Computed values

PBEsol+DMFT at 600 K with a fixed double counting, paramagnetic gives monoclinic Ni3IrTe8 (space group C2/m) a gap in the paramagnetic DMFT spectral function of 0.0 eV, a m*/m_band (DMFT) of 1.11, a γ per formula unit (DMFT) of 14.8 mJ/(mol K²), a DMFT local moment μ_loc (instantaneous) of 1.009 μ_B and a local magnetic moment at long times in dynamical mean-field theory of 0.08 μ_B.